Computed values

crystal & symmetry & system & method & remark & result \\
\hline
cubic GaFe$_3$N$_4$ & P$\bar{4}$3m, No. 215 & - & AM05 & - & electronic DOS in a window of about ±0.4 eV centered on the Fermi energy 0.665 states/eV per atom \\
trigonal In$_5$GaP$_5$As & P3m1, No. 156 & Sb$_\text{P}$ (site 4 of 5), 1 in 20 & DFT (LDA) & doubtful: it includes the strain energy of another functional's geometry & substitution energy 0.70 eV \\
BaVF6 & R-3 & - & DFT-r2SCAN & - & E$_f$ -3.64 eV per atom \\
monoclinic AsNbO$_4$ & P2$_1$, No. 4 & As$_\text{i}^{0}$, 24-atom cell & DFT-r2SCAN & doubtful: the cell isn't fully relaxed & calculated largest E$_g$ near the Fermi energy 0.966 eV; calculated HOMO-LUMO energy gap ΔE$_{HL}$ 0.966 eV \\
orthorhombic Mg$_2$Ir$_2$LiZn$_3$ & C222, No. 21 & - & PET-OMAD-S (machine-learned potential) & - & θ$_D$^el 307.9 K \\
monoclinic Ge$_4$SSe$_3$ & Pm, No. 6 & - & r²SCAN+rVV10 & - & lattice parameter a 9.015 angstrom; unit cell dimension b 3.756 angstrom; cell length c 11.76 angstrom \\
In4NAs2Sb & R3m & neutral In vacancy (next to 3 As and 1 Sb), 32-atom cell & r²SCAN+SOC & - & electronic DOS in a window of about ±0.4 eV centered on the Fermi energy 0.278 states/eV per atom \\
monoclinic Hf$_4$SnSe$_9$Te & Cm, No. 8 & Va$_\text{Se}^{0}$ (site 9 of 9), 30-atom cell, from the pure elements & optB88-vdW & doubtful: it includes the strain energy of another functional's geometry & E$_{form}$ 2.79 eV \\